DFT results

Task: estimate the GGA-PBE result for a neutral V vacancy in YVO4 [I41/amd] (36-atom cell, from the pure elements) (remark: doubtful: it includes the strain energy of another functional's geometry).
Answer: defect formation energy 12.29 eV

Q: What does r²SCAN give for neutral Si on the Pt site in Pt2Si3 [No. 194] (Pt-rich environment, 30 atoms per supercell)?
A: The defect formation energy is 3.27 eV.

Task: estimate the GGA-PBE result for a neutral vacant P site (site 3 of 3) in Al3AsGaP3 [No. 25] (supercell size: 32 atoms, reference: pure elements).
Answer: defect formation energy 3.85 eV

Q: What does PBE+D3(BJ) give for a neutral Te vacancy (site 1 of 6) in BaZrTe6 [Amm2] (32-atom cell, from the pure elements)?
A: The defect formation energy is 0.29 eV.

Q: What does PBE+D3 give for a neutral Li interstitial in MgZnO2 [R-3m] (28-atom cell, from the pure elements) (remark: doubtful: it includes the strain energy of another functional's geometry)?
A: The defect formation energy is 2.41 eV.

Q: What does MACE-MPA-0 (machine-learned potential) give for a neutral vacant S site in Mg4SSe3 [No. 6] (supercell size: 32 atoms, reference: pure elements)?
A: The defect formation energy is 4.55 eV.

Q: What does GGA-PBEsol give for a neutral vacant O site (12-fold site) in LaO3Y [No. 156] (supercell size: 30 atoms, reference: pure elements)?
A: The defect formation energy is 6.39 eV.

Task: estimate the PET-MAD-S 1.6 (machine-learned potential) result for a neutral vacant W site (next to 8 Ge and 2 Si) in GeSiW [No. 8] (supercell size: 36 atoms, reference: pure elements).
Answer: defect formation energy 1.99 eV

Q: What does PET-OMat-S (machine-learned potential) give for a neutral vacant C site (next to 3 Nb and 3 Ta) in C5HfNb2Ta2 [No. 8] (supercell size: 30 atoms, reference: pure elements)?
A: The defect formation energy is -0.17 eV.

Q: What does DFT-LDA give for a neutral vacant P site in As3Ga4P [No. 160] (supercell size: 32 atoms, reference: pure elements) (remark: doubtful: it includes the strain energy of another functional's geometry)?
A: The defect formation energy is 3.14 eV.

Q: What does GGA-PBE give for a neutral B interstitial in MgScB4 [Pmmm] (24-atom cell, from the pure elements) (remark: doubtful: it includes the strain energy of another functional's geometry)?
A: The defect formation energy is 3.67 eV.

Q: What does GGA-PBEsol give for a neutral vacant O site (site 3 of 5) in CdO5Zn4 [No. 8] (supercell size: 30 atoms, reference: pure elements) (remark: doubtful: it includes the strain energy of another functional's geometry)?
A: The defect formation energy is 3.25 eV.

Q: What does DFT-LDA give for a neutral vacant Ti site in N2TiZr [No. 166] (supercell size: 32 atoms, reference: pure elements)?
A: The defect formation energy is 4.32 eV.

Task: estimate the GGA-PBEsol result for a neutral As-on-P antisite (site 3 of 4) in Ga5P4As [Cm] (30-atom cell, from the pure elements).
Answer: defect formation energy 0.22 eV

Q: What does LAK give for a neutral vacant Si site (site 14 of 15) in GeSi15 [No. 8] (Si-rich environment, 48 atoms per supercell) (remark: doubtful: it includes the strain energy of another functional's geometry)?
A: The defect formation energy is 3.16 eV.

Task: estimate the GGA-PBE result for neutral interstitial B in fcc Ti (supercell size: 27 atoms, reference: pure elements).
Answer: defect formation energy -0.57 eV

Task: estimate the r²SCAN result for a neutral vacant Si site (site 4 of 5) in GeN8Si5 [No. 6] (supercell size: 28 atoms, reference: pure elements) (remark: doubtful: it includes the strain energy of another functional's geometry).
Answer: defect formation energy 11.86 eV

Q: What does DFT-LDA give for a neutral Si-on-C antisite in CSi3 [P-4m2] (32-atom cell, C-rich) (remark: doubtful: it includes the strain energy of another functional's geometry)?
A: The defect formation energy is -1.10 eV.

Task: estimate the PET-OMAD-S (machine-learned potential) result for a neutral vacant S site in SSeZn2 [No. 160] (supercell size: 28 atoms, reference: pure elements).
Answer: defect formation energy 3.64 eV

Q: What does GGA-PBEsol give for a neutral vacant Li site in ilmenite-type AsLiO3 (supercell size: 40 atoms, reference: pure elements) (remark: doubtful: it includes the strain energy of another functional's geometry)?
A: The defect formation energy is 5.66 eV.

Q: What does GFN1-xTB (tight binding) give for a neutral Ru vacancy in hcp Ru [No. 194] (supercell size: 36 atoms, reference: pure elements)?
A: The defect formation energy is 0.83 eV.

Q: What does DFT-LDA give for a neutral vacant Ti site (11-fold site) in BSi2Ti6 [No. 189] (supercell size: 27 atoms, reference: pure elements) (remark: doubtful: it includes the strain energy of another functional's geometry)?
A: The defect formation energy is 4.05 eV.

Q: What does GGA-PBEsol give for a neutral O interstitial in ReNCl4 [I4] (24-atom cell, from the pure elements) (remark: doubtful: it includes the strain energy of another functional's geometry)?
A: The defect formation energy is 0.21 eV.

Task: estimate the MACE-MPA-0 (machine-learned potential) result for a neutral O vacancy (site 4 of 6) in Hf3ZrO8 [Pmm2] (24-atom cell, from the pure elements).
Answer: defect formation energy 5.56 eV

Q: What does LAK give for neutral interstitial Li in Al2As3Ga [No. 44] (supercell size: 30 atoms, reference: pure elements) (remark: doubtful: it includes the strain energy of another functional's geometry)?
A: The defect formation energy is 1.08 eV.

Task: estimate the AM05 result for neutral K on the Cs site in elpasolite Cl6Cs2KSc (supercell size: 30 atoms, reference: pure elements) (remark: doubtful: it includes the strain energy of another functional's geometry).
Answer: defect formation energy 0.47 eV

Q: What does r²SCAN give for a neutral vacant Ta site in rock-salt CTa (Ta-rich environment, 32 atoms per supercell) (remark: doubtful)?
A: The defect formation energy is 4.01 eV.

Task: estimate the GGA-PBE result for neutral Nb on the Ti site in CNNbTi [No. 160] (supercell size: 28 atoms, reference: pure elements) (remark: doubtful: it includes the strain energy of another functional's geometry).
Answer: defect formation energy 1.04 eV

Task: estimate the GGA-PBE result for a neutral vacant W site in a sheet of S2W (W-rich environment, 36 atoms per supercell).
Answer: defect formation energy 6.51 eV

Q: What does revPBE give for a neutral native Al interstitial in AlGaIn2O4 [No. 164] (supercell size: 32 atoms, reference: pure elements) (remark: doubtful: it includes the strain energy of another functional's geometry)?
A: The defect formation energy is 2.37 eV.

Q: What does GGA-PBE give for a neutral vacant Li site (site 1 of 2) in Li2NbO6Ta [No. 146] (supercell size: 40 atoms, reference: pure elements)?
A: The defect formation energy is 4.97 eV.

Q: What does PET-MAD-S 1.6 (machine-learned potential) give for a neutral vacant Al site in Al2InSb3 [No. 119] (supercell size: 30 atoms, reference: pure elements)?
A: The defect formation energy is 2.78 eV.